Computed values

Calculations on N-(trimethylsilyl)dimethylamine on clean Mo(110) (coverage 0.89 per nm², reacted: split into SiC4H12N (on Mo) and CH3 (on Mo), 1 Si-C bond opened) with vdW-DF2 (remark: the same calculation in r2SCAN+rVV10 missed its lab check; other products may be lower) yield a reactive adsorption energy from the gas (negative if exothermic) of -1.20 eV.
With rev-vdW-DF2//r²SCAN+rVV10, we obtain for H$_2$O$_2$ adsorbed on silicon (100)-(2×1) terminated with one H per dimer atom (coverage 0.85 per nm², reacted: split into O (on Si) and OH2 (unbound), 1 O-O and 1 O-H bonds opened and 1 O-H bond formed) (remark: not checked against measurements; other products may be lower) a reactive adsorption energy from the gas (negative if exothermic) of -5.10 eV.
Calculations on AlMe2Cl adsorbed on fluorinated wurtzite ZnO(10-10), with 11.9 F per nm² (coverage 0.75 per nm², reacted: split into AlC2H6 (on F, O and Zn) and Cl (on Zn), 1 Al-Cl bond opened) with RPBE-D3//r²SCAN+rVV10 (remark: not checked against measurements; counts from the monomer, though the vapour can be largely dimers; the surface is metastable, as it has a lower form; other products may be lower) yield a reactive adsorption energy from the gas (negative if exothermic) of -1.38 eV.
With r²SCAN+rVV10, we obtain for adsorbed HBr on bare Pt(111) (coverage 0.94 per nm², reacted: split into Br (on Pt) and H (on Pt), 1 Br-H bond opened) (remark: this method missed its lab check) a reactive adsorption energy from the gas (negative if exothermic) of -1.81 eV.
Calculations on acetylacetone (enol) adsorbed on α-cristobalite SiO2(101) with 4.9 Si-CH3 per nm² (coverage 0.61 per nm², reacted: C6H11O2 (with CH3 from the surface, on Si), 1 O-H bond opened and 1 O-H bond formed) with HSE06-D3//r²SCAN+rVV10 (remark: not checked against measurements; other products may be lower) yield a reactive adsorption energy from the gas (negative if exothermic) of -0.84 eV.
With r²SCAN+rVV10, we obtain for XeF2 adsorbed on bare rutile SnO2(110) (coverage 0.78 per nm², reacted: split into XeF (on O) and F (on Sn), 1 Xe-F bond opened) (remark: not checked against measurements; depends on the slab's thickness; other products may be lower) a reactive adsorption energy from the gas (negative if exothermic) of -2.24 eV.
With vdW-DF2, we obtain for adsorbed O$_2$ on bare W(110) (coverage 0.88 per nm², reacted: split into 2 × O (on W), 1 O-O bond opened) (remark: the same calculation in r2SCAN+rVV10 missed its lab check; other products may be lower) a reactive adsorption energy from the gas (negative if exothermic) of -8.32 eV.
Calculations on EtSH adsorbed on bare monoclinic HfO2(001) (coverage 0.95 per nm², reacted: split into C2H5S (on Hf) and H (on O), 1 S-H bond opened) with RPBE-D3//r²SCAN+rVV10 (remark: not checked against measurements; the surface is metastable, as it has a lower form; other products may be lower) yield a reactive adsorption energy from the gas (negative if exothermic) of -1.49 eV.
Calculations on adsorbed AsH$_3$ on bare Co(0001) (coverage 1.19 per nm², reacted: split into As (on Co) and 3 × H (on Co), 3 As-H bonds opened) with vdW-DF2 (remark: the same calculation in r2SCAN+rVV10 missed its lab check; other products may be lower) yield a reactive adsorption energy from the gas (negative if exothermic) of -2.09 eV.
With vdW-DF2, we obtain for Ni(EtCp)2 adsorbed on bare Cu(111) (coverage 0.67 per nm², reacted: split into NiC7H9 (on Cu) and C7H9 (on Cu), 5 Ni-C bonds opened) (remark: the same calculation in r2SCAN+rVV10 missed its lab check; other products may be lower) a reactive adsorption energy from the gas (negative if exothermic) of -1.38 eV.
Calculations on ZnEt2 adsorbed on bare Al(111) (coverage 0.91 per nm², reacted: split into ZnC2H5 (on Al) and C2H5 (on Al), 1 Zn-C bond opened) with vdW-DF2 (remark: the same calculation in r2SCAN+rVV10 missed its lab check; other products may be lower) yield a reactive adsorption energy from the gas (negative if exothermic) of -0.88 eV.
Calculations on AsH$_3$ on the unpassivated (111) face of bixbyite-phase Y$_2$O$_3$ (coverage 0.52 per nm², reacted: split into AsH2 (on Y) and H (on O), 1 As-H bond opened) with RPBE-D3//r²SCAN+rVV10 (remark: not checked against measurements; other products may be lower) yield a reactive adsorption energy from the gas (negative if exothermic) of -1.55 eV.
Calculations on InMe3 adsorbed on fluorinated bixbyite In2O3(111), with 3.4 bridging F per nm² (coverage 0.56 per nm², reacted: split into InC2H6 (on F and O) and CH3 (on O), 1 In-C bond opened) with RPBE-D3//r²SCAN+rVV10 (remark: not checked against measurements; electrons probably enter the slab's conduction band, so it's sensitive to the cell and method; other products may be lower) yield a reactive adsorption energy from the gas (negative if exothermic) of -1.73 eV.
With r²SCAN+rVV10, we obtain for SiCl$_2$ on clean RuAl(110) (coverage 1.00 per nm², reacted: split into SiCl (on Al and Ru) and Cl (on Al and Ru), 1 Si-Cl bond opened) (remark: this method missed its lab check; other products may be lower) a reactive adsorption energy from the gas (negative if exothermic) of -4.40 eV.
With RPBE-D3//r²SCAN+rVV10, we obtain for NF$_3$-adsorbed hydroxylated m-ZrO$_2$ ($\bar{1}$11) surface, 4.5 bridging OH groups/nm² (coverage 0.75 per nm², reacted: split into NO (with O from the surface, unbound) and 3 × F (on Zr), 3 F-N bonds opened) (remark: not checked against measurements; other products may be lower) a reactive adsorption energy from the gas (negative if exothermic) of -5.09 eV.
With vdW-DF2, we obtain for hexafluorobutadiene adsorbed on bare CoSi2(111), ending in a Si-Co-Si trilayer (coverage 0.91 per nm², reacted: split into C4F5 (on Co and Si) and F (on Si), 1 C-F bond opened) (remark: not checked against measurements; other products may be lower) a reactive adsorption energy from the gas (negative if exothermic) of -2.68 eV.
With vdW-DF2, we obtain for AlMe2(OiPr) adsorbed on bare Ti(0001) (coverage 0.84 per nm², reacted: split into AlC2H5 (on Ti), H (on Ti) and C3H7O (on Ti), 1 Al-O and 1 C-H bonds opened) (remark: the same calculation in r2SCAN+rVV10 missed its lab check; counts from the monomer, though the vapour can be largely dimers; other products may be lower) a reactive adsorption energy from the gas (negative if exothermic) of -3.87 eV.
With r²SCAN+rVV10, we obtain for Mo(NMe2)4 adsorbed on bare θ-TaN(0001), ending in Ta (coverage 1.12 per nm², reacted: split into MoC6H18N3 (on Ta) and C2H6N (on Ta), 1 Mo-N bond opened) (remark: this method missed its lab check; the surface is metastable, as it has a lower form; other products may be lower) a reactive adsorption energy from the gas (negative if exothermic) of -5.66 eV.
Calculations on SiH2Cl2 adsorbed on fluorinated β-Ga2O3(010), with 2.9 terminal F and 8.7 bridging F per nm² (coverage 0.73 per nm², reacted: split into SiH2FCl (with F from the surface, unbound) and Cl (on Ga), 1 Si-Cl bond opened) with ωB97M-V//r²SCAN+rVV10 (remark: not checked against measurements; the surface is metastable, as it has a lower form; other products may be lower) yield a reactive adsorption energy from the gas (negative if exothermic) of -1.22 eV.
Calculations on adsorbed HCl on bare Pd(111) (coverage 0.95 per nm², reacted: split into Cl (on Pd) and H (on Pd), 1 Cl-H bond opened) with r²SCAN+rVV10 (remark: this method missed its lab check) yield a reactive adsorption energy from the gas (negative if exothermic) of -1.76 eV.
Calculations on WF6 adsorbed on bare NiAl(110) (coverage 1.08 per nm², reacted: split into WF5 (on Al and Ni) and F (on Al), 1 W-F bond opened) with r²SCAN+rVV10 (remark: this method missed its lab check; other products may be lower) yield a reactive adsorption energy from the gas (negative if exothermic) of -1.83 eV.
With RPBE-D3//r²SCAN+rVV10, we obtain for CF$_2$ on clean AlN(10$\bar{1}$0) (coverage 1.08 per nm², reacted: split into CF (on Al and N) and F (on Al), 1 C-F bond opened) (remark: not checked against measurements; other products may be lower) a reactive adsorption energy from the gas (negative if exothermic) of -4.73 eV.
With rev-vdW-DF2//r²SCAN+rVV10, we obtain for MeSO3H adsorbed on amorphous Al2O3 with 7.2 OH per nm² (coverage 0.90 per nm², reacted: split into CH3SO3 (on Al) and H (on O), 1 O-H bond opened) (remark: not checked against measurements; one small patch, and a learned potential made the glass; the surface is metastable, as it has a lower form; other products may be lower) a reactive adsorption energy from the gas (negative if exothermic) of -2.00 eV.
With rev-vdW-DF2//r²SCAN+rVV10, we obtain for SiH3(NiPr2) adsorbed on Ge(100)-(2×1), with one Cl on each dimer atom (coverage 0.78 per nm², reacted: split into SiC6H16NCl (with Cl from the surface, unbound) and H (on Ge), 1 Si-H bond opened) (remark: not checked against measurements; other products may be lower) a reactive adsorption energy from the gas (negative if exothermic) of -0.92 eV.
With r²SCAN+rVV10, we obtain for GaMe3 adsorbed on amorphous InGaZnO4 with 6.9 OH per nm² (coverage 0.86 per nm², reacted: split into GaC2H6 (on O) and CH3 (on Ga), 1 Ga-C bond opened) (remark: not checked against measurements; one small patch, and a learned potential made the glass; the surface is metastable, as it has a lower form; other products may be lower) a reactive adsorption energy from the gas (negative if exothermic) of -1.98 eV.
With optB88-vdW, we obtain for SiHCl$_3$/C54-TiSi$_2$(001), clean surface (coverage 0.64 per nm², reacted: split into SiHCl2 (on Si and Ti) and Cl (on Ti), 1 Si-Cl bond opened) (remark: not checked against measurements; the thin slab distorts; the surface is metastable, as it has a lower form; other products may be lower) a reactive adsorption energy from the gas (negative if exothermic) of -2.67 eV.
Calculations on AlMe2Cl adsorbed on the bare GaN(10$\bar{1}$0) surface (coverage 1.01 per nm², reacted: split into AlCH3Cl (on Ga and N) and CH3 (on Ga), 1 Al-C bond opened) with HSE06-D3//r²SCAN+rVV10 (remark: not checked against measurements; counts from the monomer, though the vapour can be largely dimers; other products may be lower) yield a reactive adsorption energy from the gas (negative if exothermic) of -3.77 eV.
With vdW-DF2, we obtain for AlMe2Cl adsorbed on Ir(111), with a quarter layer of O in fcc hollows (2×2) (coverage 0.98 per nm², reacted: split into AlCH3Cl (on Ir and O) and CH3 (on O), 1 Al-C bond opened) (remark: not checked against measurements; counts from the monomer, though the vapour can be largely dimers; other products may be lower) a reactive adsorption energy from the gas (negative if exothermic) of -1.96 eV.
Calculations on HBr adsorbed on bare hexagonal La2O3(0001) (coverage 0.83 per nm², reacted: split into Br (on La) and H (on O), 1 Br-H bond opened) with rev-vdW-DF2//r²SCAN+rVV10 (remark: not checked against measurements; other products may be lower) yield a reactive adsorption energy from the gas (negative if exothermic) of -1.82 eV.